PBEsol on HSE06 geometries gives the Hg_{Ga} defect in monoclinic gallium(III) oxide (charge 0, spin 1/2, on the Ga site with 6 O at a mean 2.00 Å, about C1 symmetry, nucleus: O with 2 Ga at 1.84 to 1.95 Å and 1 Hg at 2.14 Å, 2.14 Å from the atom with the most spin) an isotropic ¹⁷O hyperfine coupling a of -28.2 MHz, an axial ¹⁷O hyperfine coupling b (A∥ = a + 2b) of -30.8 MHz, a quadrupole coupling eQVzz/h of ¹⁷O of 6.33 MHz and a net spin on the atom (in its Voronoi cell) of 0.193 electrons.

HSE06 on r²SCAN+rVV10 geometries predicts that 2H-MoSe2 (P63/mmc) with Sb on 2.08% of the Se sites (6.7×10²⁰ cm⁻³) (bulk layered crystal, periodic array of neutral dopants, at the undoped r2SCAN+rVV10 lattice, no spin-orbit coupling) (remark: not checked against measurements) has a band velocity relative to the undoped band's (corrected for the array's band folding, at the Fermi surface) of 0.92, a spectral weight kept by the unfolded band (at the Fermi surface) of 72 %, a share of the band on Sb (at the Fermi surface) of 7.3 % and a share of the band on the replaced atom before doping (at the Fermi surface) of 0.5 %.

r²SCAN+rVV10 gives the etch step COF2(g) → COF (on 1 Cu and 1 O) + F (on 2 Cu), with the surface's Cu-Cu formed, and Cu-Cu, Cu-Cu, Cu-O and Cu-O parted (COF2 breaking its C-F bond) on pristine Cu₂O(111) surface (1.24 nm² cell) (remark: not checked against measurements; the path starts from an adduct; the reference surface relaxed to a lower form; the saddle covers only a later part of the step; the surface is metastable, as it has a lower form) an activation barrier (from the adsorbed state) of 0.22 eV, a transition-state energy (relative to the separated reactants) of -0.64 eV and an overall barrier (largest rise from any state to a later one) of 0.22 eV.

RPBE ΔSCF on r²SCAN+rVV10 geometries predicts that a Cl atom (bonded to W, and to 2 Rh of the surface; one of 2 alike) of intact adsorbed WCl6 on clean Rh(111) (coverage 1.01 per nm²) (remark: its lab check passed, but had no case like this; at best metastable, as a reacted form is lower) has a core-level Cl 2p3/2 binding energy (from the Fermi level, calibrated to one measured line) of 199.11 eV.

PBEsol (partly with r²SCAN force constants) + T-matrix and Boltzmann transport gives the Sr_{Ga} defect in indium gallium zinc oxide (space group #160) (ordered model, charge -1, no free-carrier scattering, 1e20 defects/cm³, 300 K, relaxation-time approximation) (remark: the same calculation in r2SCAN missed its lab check on dopants that give free carriers; the defect's scattering is probably a little low; the real, disordered material conducts heat much less well) a phonon frequency (below which 50% of the heat is carried) of 1.3 THz and a phonon mean free path (below which 50% of the heat is carried) of 220 nm.

RPBE//rev-vdW-DF2 predicts that the Zn(C₂H₅)₂* fragmentation step giving Zn(C₂H₅)* + C₂H₅* on an W(110) slab (remark: it probably has a faster way to split; the top lies below the separated reactants or products) has an activation barrier from the adsorbed reactant of -0.01 eV and an energy of the transition state relative to the gas-phase reactant of -0.58 eV.

r²SCAN on HSE06 geometries predicts that the Al_{B}–Be_{B} complex in h-boron nitride (at the measured lattice, charge +1, spin 1, about C1 symmetry, nucleus: B with 3 N at 1.42 to 1.44 Å, 3.18 Å from the atom with the most spin) has a quadrupole coupling eQVzz/h of ¹¹B of 3.83 MHz and a net spin on the atom (in its Voronoi cell) of -0.015 electrons.

r2SCAN predicts that the recoil ejection of NH3 from the surface of amorphous Si₃N₄ bearing NH₂ and NH, reconstructed and then loaded with 5.2 HF per square nanometre (kick along the outward normal to the group NH3 as a whole, which has no covalent bonds to the surface and whose N lies 2.21 Å below the highest atom, 1.16 nm² cell at 0 K) (remark: not checked against measurements; a learned potential made the glass) has a frozen-atom removal energy (to take neutral NH3 far away with every atom frozen) of 0.49 eV.